a-Si3N4 with an areal density of 4.3 per nm² for NH2 and 4.3 per nm² for NH, reaction N-H* + MoO2Br2 → N-MoO2Br* + HBr at a full inhibitor layer of acetylacetone (enol) (bound by Hacac + NH2* → C5H7O2* + NH3; 3.4 per nm²), less one molecule per cell,, 1.16 nm² cell by optB88-vdW//r²SCAN+rVV10 (remark: not checked against measurements; its edge-sharing tetrahedra may be unusually reactive; one patch of a glass that a learned potential made; the slab has a lower form) → reaction energy (from the separated reactants to the separated products) 0.50 eV
α-cristobalite SiO2(101) surface with 4.9 single silanol groups per nm², N atom (in C6H20HfN3O3Zr; bonded to 2 C and Zr; one of 3 alike) of the adsorbed product of the step Hf-O-H* + Zr(NMe2)4 → Hf-O-Zr(NMe2)3* + HNMe2 (earlier: HfCl4 binds at O-H and loses Cl as HCl, then H2O replaces the grafted group's Cl with OH, releasing HCl (three times)), coverage 0.61 per nm² by HSE06 ΔSCF on r²SCAN+rVV10 geometries (remark: not checked against measurements; the product may have lower forms) → core-level N 1s binding-energy shift (relative to N bonded to 2 C and Zr in gaseous Zr(NMe2)4) 0.12 eV
hydroxylated monoclinic HfO2(-111), with 2.3 terminal OH and 2.3 bridging OH per nm², band of the bend of OH bonded to two Hf (the higher in wavenumber of 2 such; 2 modes per cell) at the reacting site before the step O-H* + Hf(OMe)4 → O-Hf(OMe)3* + MeOH, 1.3 nm² cell by r²SCAN+rVV10 (remark: such values missed their lab check in r2SCAN+rVV10) → harmonic wavenumber of the band's lowest mode 1081 cm-1, harmonic wavenumber of the band's highest mode 1089 cm-1
clean (100) surface of MgO, N atom (bonded to 2 H and N, and to Mg of the surface; one of 2 alike) of intact adsorbed N2H4, coverage 0.71 per nm² by PBEsol ΔSCF on r²SCAN+rVV10 geometries (remark: not checked against measurements) → core-level N 1s binding-energy shift (relative to N bonded to 2 H and N in gaseous N2H4) -0.26 eV
gas-phase dissociative ionization e⁻ + SiH2F(NsBu2) → SiHF(NsBu2)⁺ + H + 2 e⁻ by ωB97M-V//ωB97X-D3(BJ) (remark: not checked against measurements) → thermochemical threshold energy at 0 K 10.05 eV
oxygen interstitial (O_i) in a-In-Ga-Zn-O with In:Ga:Zn = 1:1:4, at a site where it rests at charge 0 as a peroxide ion, with O bonded to Ga at 1.87 Å, Zn at 2.01 Å, and O bonded to In at 2.10 Å, Ga at 2.16 Å by HSE06 (relaxed in HSE06) (remark: a learned potential made the glass; not checked against measurements, and a related check on crystals missed; one site in one model; includes a lasting rearrangement of the glass) → transition level below conduction band (0/-1) 1.43 eV, transition level below conduction band (-1/-2) 1.80 eV, transition level above valence band (0/-2) 0.84 eV, transition level above valence band (0/-1) 1.03 eV, transition level above valence band (-1/-2) 0.65 eV
gas-phase silylation CoCp2 + SiH4 → Co(SiH3)Cp + CpH by r²SCAN-D4//ωB97X-D3(BJ) (remark: not checked against measurements; the saddle lies below the separated products) → activation enthalpy at 298 K (from separated reactants, quartet path) 167.9 kJ/mol
a shorted capacitor of tetragonal (P4mm) PbTiO3 (001) between Pt(001) electrodes, 17 cation planes thick, ending in PbO, fcc Pt strained to fit the film, single domain, with Ba in place of all the outermost cations at its top interface by LDA on r²SCAN+rVV10 geometries (remark: not checked against measurements; carriers spilled into the film in r2SCAN+rVV10, so barriers and fields reflect a pinned band edge, not the interface; an interface reacted; such voltages were far off in lab checks, mostly with the wrong sign) → built-in voltage (top electron barrier minus bottom, at zero displacement field) -0.38 V
InGaZnO4 (P2/m), O self-interstitial, Ga and Zn ordered in rows, charge -1, spin 1/2, about Cs symmetry, nucleus: In with 6 O at 2.12 to 2.24 Å, 5.96 Å from the atom with the most spin, mean of 2 alike by DD-PBE0 on HSE06 geometries (remark: this charge is never the stable one; the state is in doubt; the isotropic part lacks core polarization) → isotropic ¹¹⁵In hyperfine coupling a -9.28 MHz, axial ¹¹⁵In hyperfine coupling b (A∥ = a + 2b) 0.91 MHz
rutile TiO2 with 2 Sc for Ti and 1 O vacancy in 8 formula units, lowest arrangement found, (110) film at -2% biaxial strain, space group Imm2, the ideal rutile cell's axes a ≤ b by LDA (remark: not checked against measurements; for one orientation of the dopants) → lattice constant a 4.604 Å, lattice constant b 4.604 Å, lattice constant c 2.964 Å, volume per formula unit 31.26 Å³, largest deviation of a cell angle from 90° 5.6 degrees
isolated neutral In–Bi atom pair, lowest electronic state found by scalar-relativistic r²SCAN → highest occupied orbital energy (2.6 Å apart) -4.50 eV
dissociation of adsorbed CH3NCCH2 into adsorbed CH3N and adsorbed CH2C on the Ru/Si-terminated (110) surface of CsCl-type RuSi by RPBE//rev-vdW-DF2 → activation barrier from the adsorbed reactant 0.99 eV, energy of the transition state relative to the gas-phase reactant 0.48 eV
gas-phase dissociative ionization e⁻ + SiEtCl3 → SiEtCl2 + Cl⁺ + 2 e⁻ by CCSD(T)//ωB97X-D3(BJ) (remark: not checked against measurements) → thermochemical threshold energy at 0 K 17.71 eV
solid Ni(C4H11NO)(acac)2 (C4H11NO has SMILES CN(C)CCO), molecular crystal, space group P-1, 2 formula units per primitive cell by rev-vdW-DF2 (remark: this method missed its lab check on differences between like compounds) → change in zero-point energy on sublimation -6.2 kJ/mol
fluorinated wurtzite ZnO(10-10), with 11.9 F per nm², Cl atom (bonded to 2 Zn of the surface) of reacted HfCl4 (split into Cl3Hf (on F, O and Zn) and Cl (on Zn)), coverage 0.75 per nm² by HSE06 ΔSCF on r²SCAN+rVV10 geometries (remark: not checked against measurements; the surface is metastable, as it has a lower form; other products may be lower) → core-level Cl 2p3/2 binding-energy shift (relative to Cl bonded to Hf in gaseous HfCl4) -0.52 eV
zincblende GaSb, H-on-Sb substitution, in the growth that favours it most, with chemical potentials relative to the elements of -0.71 eV for H and -0.42 eV for Sb by r²SCAN+rVV10 with HSE06 band edges (remark: an unsure finite-size correction; the defect may not keep this charge in a larger cell; not checked against measurements) → formation energy with Fermi level at valence band top (charge -3) 5.49 eV
aqueous cleavage of the Si-Si bond of SiH3-SiH3 (a cluster model of silicon) by HF2⁻ with NH4⁺, 3 further explicit waters, etchant at 1 mol/L, its parts already together, associative path by r²SCAN-D4/SMD//B3LYP-D4 (remark: this method missed its lab check) → Gibbs energy of the reactant complex relative to the separated reactants (25 °C) 26.4 kJ/mol, Gibbs energy of the first transition state relative to the separated reactants (Si-F forms, 25 °C) 80.2 kJ/mol, Gibbs energy of the intermediate relative to the separated reactants (adduct, 25 °C) 66.2 kJ/mol, Gibbs energy of the second transition state relative to the separated reactants (Si-Si breaks and H transfer, 25 °C) 104.6 kJ/mol, Gibbs energy of the product complex relative to the separated reactants (25 °C) -64.4 kJ/mol
gas-phase dissociative ionization e⁻ + GaH2(SiMe3) → GaH2⁺ + SiMe3 + 2 e⁻ by r²SCAN-D4//ωB97X-D3(BJ) (remark: not checked against measurements) → thermochemical threshold energy at 0 K 9.93 eV
wurtzite GaN with 8.33% Y on the cation sublattice, (0001) film at -3% biaxial strain, one quasi-random Ga44Y4N48 cell, uniform polarization reversal through the layered hexagonal structure by PBEsol (remark: not checked against measurements) → switching barrier 584.0 meV per formula unit, energy of the reversed state relative to the start, with the dopants left in place 0.2 meV per formula unit
Si(111) capped by a monolayer of Cl, one on each topmost Si, etch step H(g) → H (on the site's own Si), with the surface's Si-Si (the named bond) parted (the first reaction of H• near the Si-Si back bond of (*Si)2SiCl2; once the site has reacted with 1 Cl2), 1.15 nm² cell by rev-vdW-DF2//r²SCAN+rVV10 (remark: r2SCAN+rVV10 missed its lab check on barriers; an adsorbed atom starts beneath the surface; another bond may react more easily; includes the strain of a crowded layer; its electronic state is in doubt; semilocal DFT tends to lower or remove radicals' barriers; the path was followed in a higher electronic state) → reverse barrier 2.64 eV
dissociation of RuF3 into RuF2 and F in the gas phase by PBE0-D3(BJ)//ωB97X-D3(BJ) (remark: not checked against measurements) → bond dissociation energy at 0 K 3.17 eV
La2InGe2 (P4/mbm), r2SCAN structure by HSE06 → ballistic conductance per area (across the (001) plane) 0.411 ×10¹⁵ S/m², ballistic conductance per area (across the (100) plane) 0.261 ×10¹⁵ S/m², ballistic conductance per area (across the (110) plane) 0.252 ×10¹⁵ S/m², ballistic conductance per area (across the (101) plane) 0.391 ×10¹⁵ S/m², ballistic conductance per area (across the (111) plane) 0.371 ×10¹⁵ S/m²
amorphous GaZnO_x (Ga/Zn = 5/1), Ga atom (bonded to 6 O; to 4 O without the defect; 2.39 Å from the defect) at interstitial H (charge +1; as a hydroxyl; nearest metals Ga at 2.3 Å, Ga at 2.4 Å, Ga at 2.5 Å, Ga at 2.5 Å and Ga at 3.1 Å) by HSE06 on r²SCAN geometries (remark: such values missed their lab check; a learned potential made the glass) → quadrupole coupling C_Q of ⁷¹Ga 18.1 MHz
SiCl2SiCl3 adsorbed on Si-terminated IrSi(011) (axes b < a < c) by rev-vdW-DF2 (remark: this method missed its lab check; some starts fell apart, so it may be short-lived) → formation energy (against HCl(g), SiH4(g) and H2(g)) -5.79 eV